DFT results

TaSb2 (I4/mcm) by r2SCAN → E_f -0.1 eV atom⁻¹
Li3Cu (Pm-3m) by PBEsol → E_f 0.1 eV atom⁻¹